Simulation summary

Within r²SCAN, rhombohedral KHf4CN4 (R-3m) is found to have a reflectance (450 nm) of 21 %, a reflectance (550 nm) of 25 %, a reflectance (633 nm) of 28 % and a reflectance (650 nm) of 29 %.
Within r²SCAN, tetragonal La2NiCu3Si4 (P-4m2) is found to have a reflectance (450 nm) of 44 %, a reflectance (550 nm) of 44 %, a reflectance (633 nm) of 48 % and a reflectance (650 nm) of 49 %.
Within r²SCAN, tetragonal Y2Pd4GeSi3 (P-4m2) is found to have a reflectance (450 nm) of 43 %, a reflectance (550 nm) of 50 %, a reflectance (633 nm) of 60 % and a reflectance (650 nm) of 60 %.
Sc3NbRu4 (I4/mmm) was studied in r²SCAN, where its reflectance (450 nm) equals 50 %, its reflectance (550 nm) equals 51 %, its reflectance (633 nm) equals 54 % and its reflectance (650 nm) equals 54 %.
orthorhombic Y2Mn5B4 (Fmmm) was studied in r²SCAN, where its reflectance (450 nm) equals 44 %, its reflectance (550 nm) equals 46 %, its reflectance (633 nm) equals 46 % and its reflectance (650 nm) equals 47 %.
monoclinic RhPd3Sn4 (Pm) was studied in r²SCAN, where its reflectance (450 nm) equals 52 %, its reflectance (550 nm) equals 55 %, its reflectance (633 nm) equals 56 % and its reflectance (650 nm) equals 56 %.
Within r²SCAN, monoclinic CaMgCu (P21/c) is found to have a reflectance (450 nm) of 69 %, a reflectance (550 nm) of 79 %, a reflectance (633 nm) of 80 % and a reflectance (650 nm) of 80 %.
tetragonal BaAl2Si2 (I4/mmm) was studied in r²SCAN, where its reflectance (450 nm) equals 55 %, its reflectance (550 nm) equals 54 %, its reflectance (633 nm) equals 55 % and its reflectance (650 nm) equals 55 %.
monoclinic Sc6Si2Se3S (C2/m) was studied in r²SCAN, where its reflectance (450 nm) equals 33 %, its reflectance (550 nm) equals 39 %, its reflectance (633 nm) equals 42 % and its reflectance (650 nm) equals 42 %.
Within r²SCAN, orthorhombic YNi5P3 (Cmcm) is found to have a reflectance (450 nm) of 42 %, a reflectance (550 nm) of 52 %, a reflectance (633 nm) of 52 % and a reflectance (650 nm) of 52 %.
Within r²SCAN, cubic V6SnSb (Pm-3) is found to have a reflectance (450 nm) of 59 %, a reflectance (550 nm) of 61 %, a reflectance (633 nm) of 62 % and a reflectance (650 nm) of 63 %.
Within r²SCAN, cubic V6WGe (Pm-3) is found to have a reflectance (450 nm) of 57 %, a reflectance (550 nm) of 61 %, a reflectance (633 nm) of 63 % and a reflectance (650 nm) of 63 %.